{"compound": "Si(111) terminated with one H per outermost Si atom", "system": "etch step (*Si)3SiH + HF(g) → (*Si)2SiHF + *SiH (HF breaking the Si-Si back bond), 1.15 nm^2 surface supercell", "method": "rev-vdW-DF2//r2SCAN+rVV10", "remark": "not checked against measurements", "adsorption energy before reaction (negative if bound) [eV]": -0.13, "reaction energy (from the separated reactants to the product) [eV]": -0.24}
{"compound": "(101)-oriented α-cristobalite SiO2 with 4.9 single surface silanol groups per square nanometer", "system": "etch step (*O)3SnF + HCl(g) → (*O)2SnClF···*OH (HCl adding across the Sn-O back bond; Sn in place of the reacting Si atom), supercell cross-section 1.63 nm²", "method": "HSE06-D3(BJ)//r2SCAN+rVV10 with a ωB97M-V cluster correction", "remark": "not checked against measurements", "adsorption energy before reaction (negative if bound) [eV]": -0.48, "reaction energy (from the separated reactants to the product) [eV]": -1.02}